DFT results

## isolated chlorine adatom on an unsupported 2H-MoTe₂ monolayer
r²SCAN+rVV10+SOC results
remark: such values missed their lab check
ε(0/+1) − Ev: 0.06 eV
Ec − ε(0/+1): 0.98 eV
Fermi-level position of the +1/0 charge-state transition, with the vacuum level as zero: -4.89 eV
ε(−1/0) − Ev: 0.33 eV
Ec − ε(−1/0): 0.71 eV
Fermi-level position of the 0/-1 charge-state transition, with the vacuum level as zero: -4.62 eV

## gallium nitride, point defect Be_Ga, M_tot = 1 μ_B at q = 0, M_tot = 0 μ_B at q = -1
r2SCAN results
remark: one charge would lose its carrier to a band; this level is far from its measurements; this method missed its lab check
ε(−1/0) − Ev: -0.06 eV
Ec − ε(−1/0): 2.42 eV
expt.: GaN (P63mc): defect level above the valence band = 150 meV (for Be, acceptor activation energy), defect level above the valence band = 100 meV (for Be, acceptor, approximate, shallow Be-related state, photoluminescence)

## CuAu-I ordered InGaAs2 (P-4m2), Ru on Ga's site, an ordered alloy, in its lowest form at each charge
r2SCAN results
remark: one charge would lose its carrier to a band; not checked against measurements
ε(0/+1) − Ev: 0.45 eV
∂(ε(+1/0) − E_VBM)/∂P: -7 meV/GPa
pressure coefficient of the energy separation from the (+1/0) level up to the CBM: 103 meV/GPa

## aluminum arsenide, point defect Auᵢ
HSE06 results
remark: a lower state may be missing; spin-orbit coupling matters here, and is left out; less sure for a partly filled d or f shell; a charge may not be stable; this method missed its lab check
ε(0/+1) − Ev: 1.64 eV
Ec − ε(0/+1): 0.45 eV
ε(−1/0) − Ev: 1.74 eV
Ec − ε(−1/0): 0.35 eV